Formula & Space group & System & Functional & Volume per atom [A^3/atom] \\
\hline
Ag2HgGeS2Te2 & Fmm2 & - & PBEsol & 26.7 \\
trigonal In$_{4}$Al$_{2}$N$_{5}$As & P3m1 & - & r2SCAN+rVV10 & 15.5 \\
tetragonal WCu$_{3}$Ni$_{4}$ & I4/mmm & - & EAM (force field) & 11.7 \\
orthorhombic W$_{2}$MoCo$_{3}$ & Pmm2 & biaxially strained by +2.4% in the (010) plane & PET-OMat-S (machine-learned potential) & 13.4 \\